Relaxed structures from a DFT study of these cases, among others:
- a bilayer of H-WSTe (S-W-Te from the bottom) in AbA BcB stacking; sites lettered from the bottom, anions in capitals
- a bilayer of H-WSTe (S-W-Te from the bottom) in AbA CaC stacking; sites lettered from the bottom, anions in capitals
- a bilayer of H-WSTe (S-W-Te from the bottom) midway between AbA BcB and AbA CaC stacking; sites lettered from the bottom, anions in capitals
- a bilayer of H-WSTe (S-W-Te from the bottom) in AbA AbA stacking; sites lettered from the bottom, anions in capitals
- a bilayer of H-WSTe (S-W-Te from the bottom) sliding from AbA BcB to AbA CaC stacking; sites lettered from the bottom, anions in capitals
- a bilayer of H-WSTe (S-W-Te from the bottom) with its upper layer shifted 1/6 of the cell's long diagonal from AbA AbA stacking; sites lettered from the bottom, anions in capitals
- a bilayer of H-WSTe (S-W-Te from the bottom) with its upper layer shifted 5/12 of the cell's long diagonal from AbA AbA stacking; sites lettered from the bottom, anions in capitals
- a bilayer of H-WSTe (S-W-Te from the bottom) with its upper layer shifted 7/12 of the cell's long diagonal from AbA AbA stacking; sites lettered from the bottom, anions in capitals

They can include metastable forms, forms that only their symmetry keeps from distorting, and reference structures, such as a clean host or a free molecule. Many lattices were held, and may come from another functional.

A free-standing sheet (2 S, 2 Te and 2 W atoms), relaxed in r2SCAN+rVV10:
6
Lattice="2.9011 -1.675 0 2.9011 1.675 0 0 0 24" pbc="T T F"
S 0 0 6.658
W 1.934 0 8.135
Te 0 0 10.032
S 0 0 13.969
W 1.934 0 15.446
Te 0 0 17.341

A free-standing sheet (2 S, 2 Te and 2 W atoms), relaxed in r2SCAN+rVV10 with the layers' lateral shift held:
6
Lattice="2.9011 -1.675 0 2.9011 1.675 0 0 0 24" pbc="T T F"
S 0.003 0 6.788
W 1.935 0 8.265
Te 5.799 0 10.162
S 0.97 0 13.839
W 2.901 0 15.316
Te 0.964 0 17.211

A free-standing sheet (2 S, 2 Te and 2 W atoms), relaxed in r2SCAN+rVV10:
6
Lattice="2.9011 -1.675 0 2.9011 1.675 0 0 0 24" pbc="T T F"
S 0 0 6.974
W 1.934 0 8.452
Te 0 0 10.348
S 1.934 0 13.652
W 3.868 0 15.13
Te 1.934 0 17.025

A free-standing sheet (2 S, 2 Te and 2 W atoms), relaxed in r2SCAN+rVV10 with the layers' lateral shift held:
6
Lattice="2.9011 -1.675 0 2.9011 1.675 0 0 0 24" pbc="T T F"
S 5.801 0 6.938
W 1.934 0 8.415
Te 0.002 0 10.312
S 2.416 0 13.689
W 4.352 0 15.167
Te 2.419 0 17.062

A free-standing sheet (2 S, 2 Te and 2 W atoms), relaxed in r2SCAN+rVV10 with the layers' lateral shift held:
6
Lattice="2.9011 -1.675 0 2.9011 1.675 0 0 0 24" pbc="T T F"
S 0 0 6.898
W 1.934 0 8.375
Te 0 0 10.272
S 2.901 0 13.729
W 4.835 0 15.207
Te 2.901 0 17.102

A free-standing sheet (2 S, 2 Te and 2 W atoms), relaxed in r2SCAN+rVV10 with the layers' lateral shift held:
6
Lattice="2.9011 -1.675 0 2.9011 1.675 0 0 0 24" pbc="T T F"
S 0.001 0 6.906
W 1.934 0 8.383
Te 5.801 0 10.279
S 3.386 0 13.721
W 5.319 0 15.2
Te 3.383 0 17.094

A free-standing sheet (2 S, 2 Te and 2 W atoms), relaxed in r2SCAN+rVV10:
6
Lattice="2.9011 -1.675 0 2.9011 1.675 0 0 0 24" pbc="T T F"
S 0 0 6.927
W 1.934 0 8.404
Te 0 0 10.3
S 3.868 0 13.7
W 0 0 15.178
Te 3.868 0 17.073

A free-standing sheet (2 S, 2 Te and 2 W atoms), relaxed in r2SCAN+rVV10 with the layers' lateral shift held:
6
Lattice="2.9011 -1.675 0 2.9011 1.675 0 0 0 24" pbc="T T F"
S 5.799 0 6.782
W 1.933 0 8.259
Te 0.003 0 10.155
S 4.832 0 13.846
W 0.967 0 15.323
Te 4.838 0 17.218

A free-standing sheet (2 S, 2 Te and 2 W atoms), relaxed in rev-vdW-DF2:
6
Lattice="2.8981 -1.6732 0 2.8981 1.6732 0 0 0 25" pbc="T T F"
S 0 0 7.175
W 1.932 0 8.664
Te 0 0 10.581
S 0 0 14.421
W 1.932 0 15.911
Te 0 0 17.825

A free-standing sheet (2 S, 2 Te and 2 W atoms), relaxed in rev-vdW-DF2 with the layers' lateral shift held:
6
Lattice="2.8981 -1.6732 0 2.8981 1.6732 0 0 0 25" pbc="T T F"
S 0.003 0 7.301
W 1.933 0 8.79
Te 5.792 0 10.707
S 0.969 0 14.294
W 2.898 0 15.785
Te 0.963 0 17.699

A free-standing sheet (2 S, 2 Te and 2 W atoms), relaxed in rev-vdW-DF2:
6
Lattice="2.8981 -1.6732 0 2.8981 1.6732 0 0 0 25" pbc="T T F"
S 0 0 7.501
W 1.932 0 8.99
Te 0 0 10.907
S 1.932 0 14.094
W 3.864 0 15.585
Te 1.932 0 17.499

A free-standing sheet (2 S, 2 Te and 2 W atoms), relaxed in rev-vdW-DF2 with the layers' lateral shift held:
6
Lattice="2.8981 -1.6732 0 2.8981 1.6732 0 0 0 25" pbc="T T F"
S 5.794 0 7.459
W 1.932 0 8.948
Te 0.002 0 10.865
S 2.413 0 14.136
W 4.347 0 15.627
Te 2.417 0 17.541

A free-standing sheet (2 S, 2 Te and 2 W atoms), relaxed in rev-vdW-DF2 with the layers' lateral shift held:
6
Lattice="2.8981 -1.6732 0 2.8981 1.6732 0 0 0 25" pbc="T T F"
S 0 0 7.416
W 1.932 0 8.905
Te 0 0 10.822
S 2.898 0 14.179
W 4.83 0 15.67
Te 2.898 0 17.584

A free-standing sheet (2 S, 2 Te and 2 W atoms), relaxed in rev-vdW-DF2 with the layers' lateral shift held:
6
Lattice="2.8981 -1.6732 0 2.8981 1.6732 0 0 0 25" pbc="T T F"
S 0.001 0 7.423
W 1.932 0 8.913
Te 5.795 0 10.828
S 3.382 0 14.172
W 5.313 0 15.663
Te 3.38 0 17.577

A free-standing sheet (2 S, 2 Te and 2 W atoms), relaxed in rev-vdW-DF2:
6
Lattice="2.8981 -1.6732 0 2.8981 1.6732 0 0 0 25" pbc="T T F"
S 0 0 7.445
W 1.932 0 8.934
Te 0 0 10.85
S 3.864 0 14.15
W 0 0 15.642
Te 3.864 0 17.555

A free-standing sheet (2 S, 2 Te and 2 W atoms), relaxed in rev-vdW-DF2 with the layers' lateral shift held:
6
Lattice="2.8981 -1.6732 0 2.8981 1.6732 0 0 0 25" pbc="T T F"
S 5.793 0 7.291
W 1.931 0 8.781
Te 0.004 0 10.697
S 4.827 0 14.304
W 0.966 0 15.794
Te 4.833 0 17.708

A free-standing sheet (2 S, 2 Te and 2 W atoms), relaxed in optB86b-vdW:
6
Lattice="2.8955 -1.6717 0 2.8955 1.6717 0 0 0 25" pbc="T T F"
S 0 0 7.17
W 1.93 0 8.66
Te 0 0 10.577
S 0 0 14.424
W 1.93 0 15.915
Te 0 0 17.83

A free-standing sheet (2 S, 2 Te and 2 W atoms), relaxed in optB86b-vdW with the layers' lateral shift held:
6
Lattice="2.8955 -1.6717 0 2.8955 1.6717 0 0 0 25" pbc="T T F"
S 0.003 0 7.294
W 1.931 0 8.784
Te 5.787 0 10.701
S 0.968 0 14.3
W 2.896 0 15.791
Te 0.962 0 17.706

A free-standing sheet (2 S, 2 Te and 2 W atoms), relaxed in optB86b-vdW:
6
Lattice="2.8955 -1.6717 0 2.8955 1.6717 0 0 0 25" pbc="T T F"
S 0 0 7.493
W 1.93 0 8.983
Te 0 0 10.9
S 1.93 0 14.1
W 3.861 0 15.593
Te 1.93 0 17.507

A free-standing sheet (2 S, 2 Te and 2 W atoms), relaxed in optB86b-vdW with the layers' lateral shift held:
6
Lattice="2.8955 -1.6717 0 2.8955 1.6717 0 0 0 25" pbc="T T F"
S 5.789 0 7.45
W 1.93 0 8.941
Te 0.002 0 10.858
S 2.411 0 14.143
W 4.343 0 15.635
Te 2.415 0 17.55

A free-standing sheet (2 S, 2 Te and 2 W atoms), relaxed in optB86b-vdW with the layers' lateral shift held:
6
Lattice="2.8955 -1.6717 0 2.8955 1.6717 0 0 0 25" pbc="T T F"
S 0 0 7.408
W 1.93 0 8.899
Te 0 0 10.816
S 2.896 0 14.185
W 4.826 0 15.677
Te 2.896 0 17.592

A free-standing sheet (2 S, 2 Te and 2 W atoms), relaxed in optB86b-vdW with the layers' lateral shift held:
6
Lattice="2.8955 -1.6717 0 2.8955 1.6717 0 0 0 25" pbc="T T F"
S 0.001 0 7.414
W 1.931 0 8.905
Te 5.79 0 10.821
S 3.38 0 14.179
W 5.308 0 15.672
Te 3.377 0 17.586

A free-standing sheet (2 S, 2 Te and 2 W atoms), relaxed in optB86b-vdW:
6
Lattice="2.8955 -1.6717 0 2.8955 1.6717 0 0 0 25" pbc="T T F"
S 0 0 7.437
W 1.93 0 8.928
Te 0 0 10.844
S 3.861 0 14.156
W 0 0 15.649
Te 3.861 0 17.563

A free-standing sheet (2 S, 2 Te and 2 W atoms), relaxed in optB86b-vdW with the layers' lateral shift held:
6
Lattice="2.8955 -1.6717 0 2.8955 1.6717 0 0 0 25" pbc="T T F"
S 5.788 0 7.285
W 1.93 0 8.775
Te 0.003 0 10.692
S 4.823 0 14.309
W 0.965 0 15.8
Te 4.829 0 17.715

A free-standing sheet (2 S, 2 Te and 2 W atoms), relaxed in LDA:
6
Lattice="2.8576 -1.6499 0 2.8576 1.6499 0 0 0 24" pbc="T T F"
S 0 0 6.701
W 1.905 0 8.175
Te 0 0 10.078
S 0 0 13.923
W 1.905 0 15.398
Te 0 0 17.299

A free-standing sheet (2 S, 2 Te and 2 W atoms), relaxed in LDA with the layers' lateral shift held:
6
Lattice="2.8576 -1.6499 0 2.8576 1.6499 0 0 0 24" pbc="T T F"
S 0.003 0 6.847
W 1.906 0 8.321
Te 5.712 0 10.225
S 0.955 0 13.776
W 2.858 0 15.252
Te 0.95 0 17.153

A free-standing sheet (2 S, 2 Te and 2 W atoms), relaxed in LDA:
6
Lattice="2.8576 -1.6499 0 2.8576 1.6499 0 0 0 24" pbc="T T F"
S 0 0 7.092
W 1.905 0 8.565
Te 0 0 10.469
S 1.905 0 13.531
W 3.81 0 15.008
Te 1.905 0 16.909

A free-standing sheet (2 S, 2 Te and 2 W atoms), relaxed in LDA with the layers' lateral shift held:
6
Lattice="2.8576 -1.6499 0 2.8576 1.6499 0 0 0 24" pbc="T T F"
S 5.713 0 7.039
W 1.905 0 8.513
Te 0.002 0 10.417
S 2.38 0 13.584
W 4.286 0 15.06
Te 2.383 0 16.961

A free-standing sheet (2 S, 2 Te and 2 W atoms), relaxed in LDA with the layers' lateral shift held:
6
Lattice="2.8576 -1.6499 0 2.8576 1.6499 0 0 0 24" pbc="T T F"
S -0.001 0 6.985
W 1.905 0 8.458
Te 0 0 10.362
S 2.858 0 13.638
W 4.762 0 15.115
Te 2.858 0 17.016

A free-standing sheet (2 S, 2 Te and 2 W atoms), relaxed in LDA with the layers' lateral shift held:
6
Lattice="2.8576 -1.6499 0 2.8576 1.6499 0 0 0 24" pbc="T T F"
S 0.001 0 6.992
W 1.905 0 8.466
Te 5.714 0 10.369
S 3.335 0 13.63
W 5.239 0 15.107
Te 3.333 0 17.008

A free-standing sheet (2 S, 2 Te and 2 W atoms), relaxed in LDA:
6
Lattice="2.8576 -1.6499 0 2.8576 1.6499 0 0 0 24" pbc="T T F"
S 0 0 7.019
W 1.905 0 8.493
Te 0 0 10.395
S 3.81 0 13.604
W 0 0 15.081
Te 3.81 0 16.982

A free-standing sheet (2 S, 2 Te and 2 W atoms), relaxed in LDA with the layers' lateral shift held:
6
Lattice="2.8576 -1.6499 0 2.8576 1.6499 0 0 0 24" pbc="T T F"
S 5.713 0 6.836
W 1.905 0 8.309
Te 0.003 0 10.213
S 4.76 0 13.788
W 0.952 0 15.263
Te 4.765 0 17.164

A free-standing sheet (2 S, 2 Te and 2 W atoms), relaxed in r2SCAN+rVV10 with the layers' lateral shift held:
6
Lattice="2.9011 -1.675 0 2.9011 1.675 0 0 0 24" pbc="T T F"
S 2.901 1.671 6.855
W 1.934 -0.001 8.332
Te 2.901 -1.671 10.229
S 2.901 0.415 13.772
W 4.835 0.419 15.25
Te 2.901 0.422 17.145
